Simulation summary

In2Cu2TeS3 [C2] was studied in HSE06, where its mixing enthalpy with respect to I-42d CuInS2 and I-42d CuInTe2 equals 29.09 meV per atom.